Computed values

Q: What does r2SCAN give for Ba₄Cu₂Au in P1̄ (atomic ordering with P1̄ symmetry)?
A: The ΔH_f is -0.19 eV per atom.

Task: estimate the PBEsol result for MnCoGe in P6̄2m.
Answer: ΔH_f -0.20 eV per atom

Q: What does r²SCAN50 give for Cs8SeSTe2 in P2/m?
A: The computed band gap is 4.58 eV.

Task: estimate the SevenNet-0 (machine-learned potential) result for CoAgAu5 in R3m.
Answer: bulk modulus B_0 113 GPa

Task: estimate the TM result for PtCu₅Al₄ in P3m1 ((0001) biaxial strain, ε = -1.2%).
Answer: computed band gap 0.00 eV

Q: What does LDA give for Sc4Sb2PSe in P4/mmm?
A: The computed band gap is 0.00 eV.

Q: What does TASK give for CuInSTe in R3m (remark: doubtful)?
A: The Fermi-surface average of v_F is 3.334 10⁵ m/s.

Task: estimate the WC result for Ni2Cu4SnBi7 in Pm.
Answer: computed band gap 0.00 eV